Relaxed structures from a DFT study of S on N's site next to a vacancy of N in AlN (P63mc)

They can include metastable forms and reference structures, such as a clean host or a free molecule. Learned potentials proposed many of the starting structures, and made any amorphous part.

A periodic cell (Al150N148S, charge +1, net moment 1 μB), relaxed in r2SCAN:
299
Lattice="15.5355 0 0 -7.7677 13.4541 0 0 0 14.9367" pbc="T T T"
Al 0 1.796 -0.001
Al 6.22 1.784 -0.001
Al 9.324 1.791 0.003
Al 12.429 1.794 -0.001
Al -1.556 4.484 0.001
Al 10.877 4.483 0
Al -3.107 7.177 -0.001
Al -1.555 9.869 -0.001
Al 1.557 9.869 0.001
Al -3.105 12.556 0.001
Al 0.004 12.552 0.006
Al 3.108 12.559 0
N 4.663 4.453 1.846
N 3.076 7.208 1.84
N 6.253 7.196 1.835
N 0.003 1.799 1.899
N 3.109 1.792 1.898
N 6.22 1.786 1.902
N 9.323 1.79 1.903
N 12.427 1.791 1.9
N -1.555 4.483 1.902
N 1.56 4.492 1.898
N 7.765 4.486 1.901
N 10.874 4.482 1.901
N -3.108 7.177 1.898
N -0.01 7.177 1.894
N 9.329 7.178 1.895
N -4.654 9.87 1.897
N -1.554 9.869 1.895
N 1.574 9.85 1.922
N 4.707 9.884 1.855
N 7.788 9.876 1.887
N 0.011 12.543 1.91
N -6.207 12.561 1.894
N -3.103 12.557 1.902
N 3.108 12.55 1.903
N 6.223 12.566 1.894
Al 4.664 6.285 2.113
Al 3.169 8.994 2.445
Al 1.552 0.897 2.483
Al 4.662 0.894 2.487
Al 7.775 0.885 2.488
Al 10.876 0.892 2.49
Al 13.985 0.903 2.486
Al 0 3.591 2.49
Al 3.104 3.582 2.478
Al 6.218 3.578 2.478
Al 9.323 3.583 2.49
Al 12.427 3.584 2.489
Al -1.561 6.277 2.487
Al 1.54 6.287 2.479
Al 7.781 6.281 2.474
Al 10.88 6.276 2.484
Al -3.106 8.97 2.487
Al -0.01 8.967 2.487
Al 6.245 8.979 2.46
Al 9.334 8.973 2.482
Al 1.563 11.645 2.505
Al -4.657 11.662 2.486
Al -1.553 11.657 2.491
Al 4.673 11.672 2.473
Al 7.777 11.67 2.478
N 1.542 0.891 4.384
N 4.66 0.895 4.393
N 7.783 0.87 4.389
N 10.872 0.88 4.39
N 13.979 0.898 4.387
N 3.084 3.549 4.388
N -0.004 3.587 4.391
N 6.227 3.555 4.389
N 9.318 3.58 4.392
N 12.423 3.578 4.389
N -1.582 6.27 4.388
N 1.479 6.273 4.377
N 7.811 6.279 4.385
N 10.884 6.269 4.384
S 4.573 6.366 4.367
N -3.125 8.967 4.388
N -0.072 8.971 4.378
N 6.278 9.011 4.371
N 9.33 8.971 4.389
N 1.565 11.599 4.409
N -4.661 11.663 4.389
N -1.559 11.662 4.393
N 4.667 11.665 4.376
N 7.777 11.681 4.38
Al 4.689 9.869 4.916
Al -0.006 1.794 4.978
Al 3.086 1.758 4.982
Al 6.235 1.752 4.981
Al 9.326 1.784 4.98
Al 12.423 1.786 4.978
Al -1.563 4.479 4.978
Al 1.543 4.486 4.986
Al 7.774 4.479 4.987
Al 10.875 4.477 4.978
Al -3.115 7.175 4.98
Al -0.061 7.182 4.983
Al 9.367 7.177 4.979
Al 1.479 9.806 5.047
Al -4.66 9.873 4.981
Al -1.591 9.875 4.986
Al 7.81 9.914 4.979
Al 0.005 12.532 4.986
Al 3.104 12.54 4.982
Al -6.21 12.563 4.978
Al -3.109 12.556 4.982
Al 6.221 12.565 4.975
Al 4.65 4.245 5.074
Al 6.446 7.31 5.073
Al 2.728 7.45 5.12
N 4.634 9.849 6.833
N -0.004 1.791 6.878
N 3.102 1.793 6.882
N 6.214 1.792 6.881
N 9.319 1.791 6.88
N 12.425 1.791 6.877
N -1.559 4.483 6.879
N 1.55 4.487 6.888
N 4.658 4.459 6.921
N 7.764 4.486 6.887
N 10.872 4.484 6.878
N -3.114 7.177 6.881
N -0.015 7.178 6.889
N 6.238 7.189 6.918
N 9.322 7.176 6.879
N -4.668 9.869 6.88
N -1.569 9.869 6.885
N 1.518 9.891 6.941
N 7.763 9.872 6.878
N -6.216 12.559 6.877
N -3.111 12.559 6.881
N -0.008 12.56 6.883
N 3.1 12.555 6.879
N 6.209 12.552 6.873
N 3.075 7.185 6.952
Al 1.547 0.895 7.473
Al 4.658 0.894 7.474
Al 7.767 0.895 7.474
Al 10.874 0.897 7.47
Al 13.977 0.896 7.467
Al -0.01 3.584 7.47
Al 3.086 3.576 7.502
Al 6.228 3.574 7.501
Al 9.324 3.583 7.471
Al 12.425 3.584 7.469
Al -1.568 6.274 7.475
Al 1.522 6.269 7.512
Al 4.654 6.28 7.471
Al 7.787 6.27 7.501
Al 10.876 6.275 7.473
Al -3.118 8.97 7.476
Al -0.029 8.969 7.498
Al 3.08 8.99 7.502
Al 6.206 8.991 7.486
Al 9.32 8.972 7.472
Al -4.664 11.662 7.472
Al -1.56 11.662 7.477
Al 1.541 11.681 7.491
Al 4.651 11.659 7.454
Al 7.767 11.668 7.471
N 1.551 0.898 9.369
N 4.659 0.898 9.371
N 7.766 0.898 9.372
N 10.873 0.897 9.368
N 13.979 0.896 9.365
N -0.006 3.586 9.368
N 3.101 3.587 9.389
N 6.216 3.586 9.388
N 9.321 3.586 9.369
N 12.425 3.586 9.368
N -1.561 6.277 9.373
N 1.541 6.276 9.398
N 4.66 6.278 9.371
N 7.77 6.277 9.387
N 10.872 6.277 9.37
N -3.113 8.969 9.373
N -0.012 8.968 9.388
N 3.104 8.98 9.391
N 6.206 8.978 9.375
N 9.318 8.97 9.368
N -4.663 11.662 9.37
N -1.556 11.662 9.375
N 1.549 11.671 9.384
N 4.657 11.658 9.355
N 7.766 11.663 9.366
Al -0.005 1.793 9.959
Al 3.104 1.787 9.965
Al 6.213 1.787 9.967
Al 9.321 1.792 9.962
Al 12.426 1.794 9.958
Al -1.559 4.482 9.961
Al 1.541 4.479 9.972
Al 4.659 4.485 9.969
Al 7.774 4.48 9.969
Al 10.874 4.483 9.96
Al -3.112 7.176 9.962
Al -0.016 7.177 9.974
Al 3.103 7.177 9.963
Al 6.212 7.177 9.962
Al 9.327 7.179 9.964
Al -4.663 9.869 9.96
Al -1.564 9.87 9.97
Al 1.541 9.875 9.965
Al 4.656 9.877 9.969
Al 7.77 9.873 9.956
Al -6.215 12.559 9.959
Al -3.11 12.557 9.962
Al -0.006 12.561 9.969
Al 3.106 12.561 9.96
Al 6.211 12.559 9.952
N -0.001 1.794 11.857
N 3.107 1.789 11.86
N 6.215 1.788 11.862
N 9.321 1.792 11.861
N 12.427 1.794 11.857
N -1.556 4.484 11.859
N 1.547 4.481 11.862
N 4.661 4.487 11.873
N 7.773 4.481 11.86
N 10.874 4.484 11.859
N -3.109 7.176 11.86
N -0.008 7.179 11.867
N 3.108 7.176 11.87
N 6.214 7.176 11.866
N 9.327 7.179 11.857
N -4.66 9.869 11.857
N -1.557 9.869 11.866
N 1.547 9.871 11.86
N 4.663 9.876 11.86
N 7.774 9.871 11.85
N -6.213 12.559 11.856
N -3.107 12.558 11.86
N -0.002 12.558 11.866
N 3.107 12.559 11.859
N 6.215 12.56 11.851
Al 1.551 0.897 12.447
Al 10.875 0.898 12.449
Al 13.981 0.899 12.445
Al 3.098 3.581 12.439
Al 6.222 3.58 12.439
Al 12.427 3.587 12.449
Al 1.542 6.276 12.437
Al 7.779 6.275 12.434
Al 10.877 6.277 12.448
Al -3.109 8.97 12.449
Al 3.104 8.982 12.432
Al 6.222 8.98 12.428
Al 9.326 8.972 12.444
Al -4.66 11.662 12.447
Al 4.662 11.672 12.444
Al 7.769 11.665 12.441
Al 4.66 0.894 12.451
Al 7.77 0.895 12.454
Al -0.006 3.586 12.451
Al 9.326 3.584 12.451
Al -1.56 6.277 12.451
Al 4.661 6.28 12.453
Al -0.004 8.973 12.452
Al -1.555 11.662 12.453
Al 1.553 11.663 12.45
N 1.552 0.898 14.346
N 10.876 0.896 14.349
N 13.983 0.901 14.345
N -0.002 3.589 14.35
N 3.096 3.579 14.334
N 6.228 3.577 14.336
N 12.428 3.586 14.348
N -1.558 6.277 14.348
N 1.54 6.276 14.333
N 7.786 6.272 14.33
N 10.879 6.276 14.347
N -3.105 8.969 14.347
N 3.112 8.99 14.329
N 6.23 8.984 14.319
N 9.328 8.97 14.343
N -4.658 11.662 14.346
N 4.665 11.674 14.34
N 7.772 11.667 14.34
N 4.662 0.897 14.35
N 7.772 0.891 14.354
N 9.325 3.584 14.351
N 4.662 6.281 14.385
N 0.005 8.973 14.354
N -1.551 11.662 14.352
N 1.556 11.659 14.353
Al 3.105 1.787 14.933
Al 4.662 4.442 14.884
Al 1.55 4.484 14.93
Al 7.774 4.481 14.93
Al -0.011 7.176 14.932
Al 3.07 7.202 14.875
Al 6.258 7.198 14.875
Al 9.333 7.177 14.93
Al -4.656 9.869 14.934
Al 4.678 9.88 14.895
Al 7.782 9.878 14.924
Al -6.21 12.56 14.932
Al 6.22 12.565 14.93

A periodic cell (Al150N148S), relaxed in r2SCAN:
299
Lattice="15.5355 0 0 -7.7677 13.4541 0 0 0 14.9367" pbc="T T T"
Al 0.002 1.798 0
Al 3.108 1.791 -0.001
Al 6.223 1.785 0.004
Al 9.327 1.79 0.006
Al 12.431 1.793 0.001
Al -1.553 4.486 0.006
Al 10.879 4.483 0.003
Al -3.103 7.177 0.004
Al -0.002 7.18 0
Al -1.547 9.868 0
Al 1.575 9.863 0.017
Al 0.013 12.546 0.013
Al -3.101 12.556 0.005
Al 3.111 12.555 -0.001
N 3.086 7.222 1.839
N 6.256 7.196 1.831
N 4.755 9.914 1.785
N 0.007 1.804 1.899
N 3.113 1.795 1.9
N 6.224 1.786 1.906
N 9.326 1.79 1.905
N 12.43 1.792 1.901
N -1.552 4.486 1.905
N 1.564 4.496 1.896
N 4.667 4.462 1.852
N 7.769 4.486 1.902
N 10.876 4.482 1.903
N -3.104 7.177 1.901
N -0.004 7.179 1.894
N 9.333 7.178 1.895
N 1.599 9.838 1.927
N -4.649 9.871 1.896
N -1.549 9.87 1.892
N 7.802 9.878 1.879
N 0.021 12.536 1.917
N 3.11 12.549 1.9
N -6.202 12.564 1.892
N -3.099 12.559 1.904
N 6.233 12.576 1.886
Al 4.661 6.3 2.144
Al 1.555 0.9 2.484
Al 4.665 0.894 2.49
Al 7.781 0.878 2.492
Al 10.879 0.885 2.492
Al 13.989 0.904 2.488
Al 0.006 3.597 2.493
Al 3.107 3.589 2.481
Al 6.219 3.581 2.48
Al 9.325 3.582 2.492
Al 12.431 3.584 2.492
Al -1.551 6.282 2.496
Al 1.556 6.3 2.486
Al 7.781 6.283 2.474
Al 10.884 6.277 2.487
Al -3.099 8.972 2.49
Al 0.006 8.973 2.494
Al 3.25 9.026 2.526
Al 6.246 8.987 2.453
Al 9.338 8.975 2.483
Al 1.577 11.619 2.524
Al -4.654 11.663 2.487
Al -1.546 11.654 2.496
Al 4.682 11.669 2.464
Al 7.78 11.67 2.474
N 1.545 0.892 4.385
N 4.66 0.896 4.395
N 7.785 0.863 4.393
N 10.87 0.874 4.392
N 13.983 0.899 4.387
N 3.087 3.547 4.391
N -0.005 3.581 4.393
N 6.227 3.555 4.39
N 9.318 3.577 4.394
N 12.424 3.576 4.391
N -1.577 6.273 4.396
N 1.475 6.25 4.374
N 7.811 6.275 4.384
N 10.884 6.267 4.387
S 4.544 6.386 4.392
N -3.136 8.968 4.391
N -0.115 8.982 4.372
N 6.305 9.009 4.36
N 9.334 8.972 4.388
N 1.567 11.566 4.429
N -4.66 11.666 4.39
N -1.564 11.666 4.397
N 4.678 11.677 4.366
N 7.782 11.683 4.376
Al 4.632 9.824 4.81
Al -0.006 1.792 4.978
Al 3.088 1.76 4.984
Al 6.237 1.75 4.982
Al 9.326 1.778 4.981
Al 12.423 1.781 4.975
Al -1.559 4.482 4.979
Al 1.541 4.485 4.987
Al 7.774 4.479 4.987
Al 10.876 4.476 4.979
Al -3.112 7.177 4.982
Al -0.041 7.201 4.988
Al 9.364 7.179 4.976
Al -4.664 9.874 4.982
Al -1.604 9.878 4.989
Al 7.808 9.913 4.975
Al 0.015 12.515 4.99
Al 3.105 12.52 4.978
Al -6.211 12.564 4.977
Al -3.108 12.558 4.985
Al 6.218 12.558 4.969
Al 4.65 4.259 5.073
Al 6.437 7.312 5.062
Al 1.476 9.73 5.101
Al 2.666 7.487 5.166
N 4.61 9.835 6.788
N -0.007 1.786 6.879
N 3.1 1.79 6.885
N 6.212 1.792 6.882
N 9.317 1.791 6.882
N 12.423 1.79 6.876
N 4.66 4.449 6.924
N -1.562 4.481 6.882
N 1.543 4.476 6.892
N 7.764 4.484 6.887
N 10.87 4.482 6.879
N -3.119 7.177 6.884
N -0.023 7.176 6.903
N 6.237 7.183 6.913
N 9.32 7.175 6.878
N -4.676 9.87 6.882
N -1.587 9.871 6.892
N 7.758 9.871 6.876
N 6.205 12.548 6.87
N -6.219 12.558 6.877
N -3.116 12.56 6.885
N -0.019 12.569 6.888
N 3.093 12.556 6.879
N 3.074 7.145 6.994
N 1.47 9.919 7.006
Al 4.641 11.637 7.426
Al 1.544 0.893 7.473
Al 4.656 0.895 7.475
Al 7.764 0.897 7.476
Al 10.874 0.892 7.466
Al 13.972 0.888 7.463
Al -0.014 3.579 7.471
Al 3.084 3.576 7.502
Al 6.227 3.572 7.501
Al 9.323 3.582 7.471
Al 12.423 3.582 7.468
Al -1.571 6.273 7.477
Al 1.515 6.259 7.523
Al 4.653 6.272 7.475
Al 7.783 6.272 7.496
Al 10.873 6.274 7.473
Al -3.128 8.969 7.479
Al -0.048 8.971 7.516
Al 3.048 8.98 7.462
Al 6.182 8.992 7.457
Al 9.311 8.971 7.469
Al -4.667 11.662 7.472
Al -1.563 11.661 7.48
Al 1.529 11.693 7.503
Al 7.761 11.665 7.464
N 4.654 11.654 9.339
N 1.55 0.897 9.37
N 4.658 0.898 9.374
N 7.763 0.901 9.375
N 10.873 0.9 9.366
N 13.976 0.895 9.362
N -0.009 3.582 9.371
N 3.1 3.585 9.391
N 6.216 3.583 9.39
N 9.32 3.585 9.37
N 12.423 3.585 9.368
N -1.567 6.273 9.377
N 1.529 6.268 9.409
N 4.666 6.271 9.376
N 7.771 6.275 9.384
N 10.87 6.275 9.37
N -3.119 8.968 9.378
N -0.028 8.963 9.405
N 3.098 8.978 9.375
N 6.201 8.977 9.357
N 9.315 8.968 9.365
N -4.665 11.662 9.371
N -1.559 11.662 9.38
N 1.544 11.685 9.397
N 7.766 11.663 9.36
Al 3.101 7.177 9.943
Al 1.537 9.876 9.945
Al 7.763 9.871 9.942
Al 6.206 12.554 9.939
Al -0.007 1.79 9.958
Al 3.103 1.787 9.966
Al 6.213 1.788 9.971
Al 9.321 1.791 9.962
Al 12.425 1.793 9.956
Al -1.561 4.481 9.962
Al 1.539 4.476 9.976
Al 4.659 4.483 9.97
Al 7.773 4.48 9.968
Al 10.874 4.482 9.961
Al -3.115 7.175 9.965
Al -0.021 7.173 9.981
Al 6.211 7.178 9.952
Al 9.325 7.178 9.961
Al -4.668 9.868 9.96
Al -1.57 9.87 9.977
Al 4.647 9.872 9.95
Al -6.218 12.558 9.957
Al -3.112 12.557 9.964
Al -0.008 12.564 9.976
Al 3.107 12.561 9.954
N 1.546 9.871 11.847
N 4.664 9.876 11.844
N 7.776 9.872 11.837
N 6.217 12.562 11.839
N -0.001 1.794 11.857
N 3.108 1.789 11.861
N 6.215 1.788 11.866
N 9.321 1.792 11.862
N 12.427 1.795 11.856
N -1.556 4.484 11.862
N 1.548 4.479 11.866
N 4.662 4.484 11.873
N 7.773 4.48 11.861
N 10.875 4.484 11.861
N -3.109 7.176 11.862
N -0.01 7.177 11.873
N 3.108 7.175 11.854
N 6.217 7.174 11.854
N 9.327 7.178 11.856
N -4.66 9.869 11.857
N -1.56 9.871 11.873
N -6.212 12.56 11.855
N -3.108 12.559 11.863
N -0.003 12.56 11.871
N 3.107 12.562 11.851
Al 1.551 0.897 12.448
Al 10.876 0.896 12.449
Al 13.982 0.898 12.442
Al 3.1 3.582 12.442
Al 6.222 3.582 12.443
Al 1.547 6.279 12.436
Al 4.659 6.284 12.444
Al 7.778 6.276 12.433
Al 3.103 8.981 12.417
Al 6.223 8.978 12.412
Al 9.324 8.973 12.441
Al -4.66 11.662 12.448
Al 1.555 11.659 12.446
Al 4.663 11.674 12.429
Al 7.768 11.664 12.434
Al 4.661 0.895 12.454
Al 7.771 0.894 12.459
Al -0.005 3.586 12.453
Al 9.326 3.584 12.453
Al 12.428 3.586 12.451
Al -1.558 6.277 12.455
Al 10.877 6.277 12.451
Al -3.109 8.97 12.452
Al 0.001 8.975 12.452
Al -1.554 11.663 12.458
N 1.555 0.9 14.346
N 10.877 0.897 14.349
N 13.987 0.904 14.341
N 3.101 3.581 14.337
N 6.228 3.578 14.339
N 1.547 6.28 14.331
N 7.789 6.271 14.328
N 10.881 6.276 14.349
N -3.102 8.969 14.349
N 3.119 8.992 14.307
N 6.242 8.979 14.295
N 9.332 8.971 14.338
N -4.655 11.663 14.346
N 1.561 11.655 14.349
N 4.668 11.686 14.316
N 7.774 11.668 14.332
N 4.664 0.898 14.353
N 7.775 0.89 14.359
N 0.001 3.592 14.351
N 9.326 3.584 14.352
N 12.431 3.587 14.351
N -1.555 6.278 14.351
N 4.665 6.284 14.37
N 0.012 8.975 14.353
N -1.548 11.664 14.355
Al 1.555 4.491 14.932
Al 4.664 4.454 14.889
Al 7.776 4.483 14.933
Al 3.078 7.214 14.887
Al 6.254 7.199 14.873
Al 9.334 7.179 14.93
Al -4.653 9.869 14.935
Al 4.689 9.886 14.864
Al 7.782 9.877 14.919
Al -6.209 12.56 14.931
Al 6.221 12.565 14.925

A periodic cell (Al150N148S, charge -1, net moment 1 μB), relaxed in r2SCAN:
299
Lattice="15.5355 0 0 -7.7677 13.4541 0 0 0 14.9367" pbc="T T T"
Al 0.001 1.8 0
Al 9.327 1.79 0.006
Al 12.432 1.794 0.007
Al -1.544 4.489 0.002
Al 10.884 4.483 0.009
Al -3.089 7.173 0.01
Al 9.335 7.175 0.002
Al -4.656 9.866 0.006
Al -1.547 9.861 -0.001
Al -6.214 12.558 0
Al -3.106 12.554 0.002
Al 0.003 12.551 0.006
Al 3.107 12.553 0.006
Al 6.212 12.557 0.004
N 4.671 4.444 1.824
N 1.567 4.454 1.826
N 3.117 7.201 1.757
N 6.258 7.187 1.833
N 0.001 1.796 1.899
N 3.112 1.784 1.888
N 6.221 1.785 1.898
N 9.327 1.793 1.905
N 12.432 1.797 1.906
N -1.541 4.492 1.903
N 7.773 4.483 1.901
N 10.885 4.484 1.908
N -3.083 7.174 1.912
N 0.024 7.166 1.883
N 9.339 7.175 1.903
N -4.659 9.866 1.904
N -1.555 9.867 1.889
N 1.55 9.864 1.885
N 4.66 9.858 1.891
N 7.772 9.868 1.896
N -6.214 12.556 1.897
N -3.108 12.554 1.899
N 0.003 12.552 1.902
N 3.107 12.554 1.905
N 6.212 12.557 1.902
Al 4.659 6.279 2.133
Al 1.554 0.899 2.484
Al 4.66 0.893 2.487
Al 7.776 0.888 2.49
Al 10.882 0.893 2.494
Al 13.988 0.901 2.493
Al 0.026 3.605 2.486
Al 3.101 3.589 2.479
Al 6.216 3.579 2.476
Al 9.332 3.587 2.494
Al 12.449 3.595 2.497
Al -1.504 6.29 2.513
Al 1.622 6.26 2.549
Al 7.782 6.28 2.478
Al 10.901 6.28 2.492
Al 3.09 8.941 2.494
Al -3.097 8.971 2.495
Al 0.003 8.954 2.505
Al 6.214 8.971 2.476
Al 9.326 8.971 2.489
Al 1.554 11.643 2.5
Al 4.658 11.649 2.494
Al -4.66 11.66 2.491
Al -1.553 11.654 2.492
Al 7.767 11.664 2.486
N 1.542 0.881 4.385
N 4.665 0.886 4.391
N 7.786 0.887 4.389
N 10.886 0.9 4.393
N 13.99 0.905 4.391
N 3.123 3.489 4.38
N 6.246 3.546 4.386
N 0.03 3.608 4.387
N 9.336 3.59 4.394
N 12.456 3.603 4.398
N -1.48 6.316 4.418
S 4.561 6.323 4.37
N 7.821 6.281 4.387
N 10.915 6.28 4.391
N -3.128 8.98 4.397
N 3.09 9.009 4.376
N 6.247 9.007 4.384
N 9.32 8.972 4.394
N -0.102 9.08 4.378
N -4.669 11.663 4.393
N -1.576 11.696 4.391
N 1.548 11.662 4.398
N 4.666 11.66 4.393
N 7.769 11.674 4.386
Al 1.62 4.581 4.937
Al 3.091 1.743 4.985
Al 0.01 1.817 4.976
Al 6.236 1.752 4.978
Al 9.333 1.791 4.979
Al 12.441 1.804 4.978
Al -1.508 4.517 4.989
Al 7.78 4.48 4.984
Al 10.898 4.487 4.981
Al -3.065 7.186 4.988
Al 2.508 7.224 5.008
Al 9.376 7.178 4.981
Al 1.513 9.837 4.984
Al 4.639 9.849 4.978
Al -4.667 9.871 4.986
Al -1.603 9.915 4.994
Al 7.784 9.902 4.981
Al 0.001 12.547 4.98
Al 3.104 12.548 4.976
Al -6.221 12.558 4.981
Al -3.118 12.562 4.985
Al 6.211 12.564 4.977
Al 4.657 4.233 5.064
Al 0.06 7.307 5.106
Al 6.417 7.295 5.066
N -0.007 1.79 6.878
N 3.104 1.78 6.887
N 6.217 1.788 6.881
N 9.322 1.794 6.88
N 12.427 1.795 6.879
N 4.666 4.446 6.918
N -1.561 4.491 6.892
N 1.548 4.455 6.901
N 7.769 4.484 6.886
N 10.874 4.486 6.883
N -3.139 7.183 6.887
N 3.106 7.19 6.934
N 6.248 7.188 6.918
N 9.319 7.177 6.882
N -4.673 9.872 6.887
N -1.588 9.9 6.897
N 1.531 9.878 6.9
N 4.66 9.869 6.884
N 7.765 9.872 6.883
N -6.221 12.558 6.882
N -3.12 12.565 6.886
N -0.008 12.562 6.884
N 3.104 12.56 6.879
N 6.211 12.559 6.879
N -0.128 7.232 7.03
Al 1.501 6.304 7.38
Al 4.642 6.284 7.448
Al 1.544 0.898 7.471
Al 4.657 0.898 7.475
Al 7.772 0.894 7.472
Al 10.877 0.896 7.467
Al 13.98 0.898 7.466
Al -0.003 3.589 7.466
Al 3.08 3.577 7.49
Al 6.229 3.574 7.495
Al 9.328 3.584 7.47
Al 12.43 3.587 7.469
Al -1.608 6.279 7.515
Al 7.784 6.271 7.496
Al 10.868 6.279 7.475
Al -3.117 8.973 7.48
Al -0.036 9.008 7.514
Al 3.093 8.968 7.467
Al 6.206 8.988 7.491
Al 9.317 8.972 7.474
Al -4.668 11.664 7.474
Al -1.566 11.677 7.48
Al 1.549 11.664 7.468
Al 4.656 11.661 7.463
Al 7.762 11.666 7.472
N 1.534 6.278 9.346
N 1.548 0.894 9.369
N 4.66 0.898 9.372
N 7.769 0.899 9.372
N 10.874 0.898 9.369
N 13.977 0.895 9.368
N -0.017 3.581 9.371
N 3.106 3.58 9.383
N 6.224 3.58 9.383
N 9.323 3.585 9.37
N 12.419 3.582 9.371
N -1.593 6.264 9.408
N 4.669 6.271 9.361
N 7.773 6.274 9.386
N 10.865 6.277 9.375
N -3.117 8.971 9.381
N -0.015 9.002 9.404
N 3.101 8.985 9.377
N 6.213 8.974 9.381
N 9.316 8.969 9.373
N -4.666 11.662 9.374
N -1.561 11.672 9.38
N 1.551 11.674 9.371
N 4.659 11.666 9.365
N 7.764 11.662 9.371
Al 1.54 4.494 9.928
Al 4.661 4.483 9.949
Al -0.016 7.179 9.919
Al 3.091 7.171 9.91
Al -0.006 1.794 9.956
Al 3.102 1.789 9.957
Al 6.215 1.786 9.963
Al 9.323 1.792 9.961
Al 12.426 1.792 9.959
Al -1.565 4.477 9.967
Al 7.775 4.479 9.965
Al 10.875 4.484 9.963
Al -3.122 7.178 9.977
Al 6.21 7.173 9.953
Al 9.323 7.178 9.968
Al -4.666 9.869 9.964
Al -1.567 9.878 9.974
Al 1.548 9.879 9.958
Al 4.653 9.873 9.952
Al 7.767 9.87 9.962
Al -6.219 12.559 9.961
Al -3.113 12.561 9.965
Al -0.002 12.559 9.963
Al 3.105 12.56 9.957
Al 6.209 12.559 9.958
N 1.546 4.477 11.831
N 4.667 4.479 11.85
N -0.011 7.18 11.83
N 3.11 7.175 11.831
N 4.664 9.875 11.846
N -0.003 1.787 11.854
N 3.106 1.782 11.851
N 6.216 1.785 11.858
N 9.323 1.792 11.862
N 12.427 1.793 11.861
N -1.56 4.479 11.861
N 7.777 4.48 11.858
N 10.876 4.484 11.864
N -3.116 7.18 11.871
N 6.22 7.176 11.856
N 9.327 7.178 11.863
N -4.665 9.868 11.863
N -1.565 9.872 11.869
N 1.548 9.876 11.852
N 7.772 9.87 11.858
N -6.217 12.555 11.859
N -3.111 12.557 11.862
N -0.002 12.558 11.861
N 3.107 12.559 11.858
N 6.213 12.558 11.858
Al 1.55 0.896 12.446
Al 4.659 0.895 12.448
Al -0.004 3.585 12.434
Al 3.099 3.582 12.411
Al 6.222 3.58 12.433
Al -1.552 6.28 12.438
Al 1.541 6.277 12.397
Al 4.659 6.276 12.421
Al 7.777 6.275 12.436
Al -0.003 8.966 12.434
Al 3.104 8.976 12.411
Al 6.213 8.978 12.43
Al 1.553 11.66 12.449
Al 4.659 11.662 12.448
Al 7.766 11.663 12.449
Al 7.771 0.893 12.452
Al 10.877 0.895 12.453
Al 13.981 0.897 12.45
Al 9.328 3.584 12.454
Al 12.43 3.586 12.455
Al 10.878 6.278 12.459
Al -3.111 8.97 12.457
Al 9.322 8.971 12.452
Al -4.663 11.661 12.451
Al -1.555 11.662 12.453
N 1.551 0.894 14.343
N 4.663 0.894 14.345
N 13.983 0.896 14.349
N -0.007 3.582 14.325
N 3.106 3.572 14.3
N 6.234 3.573 14.327
N -1.549 6.277 14.336
N 1.545 6.27 14.285
N 4.676 6.269 14.334
N 7.79 6.271 14.331
N 0.001 8.965 14.332
N 3.106 8.988 14.298
N 6.218 8.982 14.325
N -4.661 11.659 14.349
N -1.552 11.661 14.349
N 1.555 11.662 14.346
N 4.661 11.661 14.347
N 7.768 11.663 14.347
N 7.775 0.892 14.351
N 10.879 0.895 14.352
N 9.33 3.584 14.353
N 12.432 3.586 14.354
N 10.885 6.277 14.358
N -3.109 8.967 14.353
N 9.323 8.969 14.351
Al 3.082 7.191 14.841
Al 3.105 1.792 14.929
Al 6.22 1.784 14.934
Al 4.662 4.445 14.868
Al 1.556 4.482 14.894
Al 7.775 4.48 14.932
Al 0.013 7.167 14.933
Al 6.247 7.19 14.875
Al 1.552 9.862 14.929
Al 4.653 9.862 14.929
Al 7.77 9.87 14.934
